First-principles data

| Compound | Space group | Functional | Result |
|---|---|---|---|
| MgIrIn | Fddd | r2SCAN+rVV10 | theoretical density 9.55 g/cm³; energy relative to competing phases 46 meV per atom; cohesive energy 4.34 eV/atom; N(EF) 0.37 per eV per atom |
| ZnH2 (zinc hydride) | I-42d, tetragonal | r2SCAN | theoretical density 3.12 g/cm³; energy relative to competing phases 65 meV per atom; cohesive energy 1.98 eV/atom |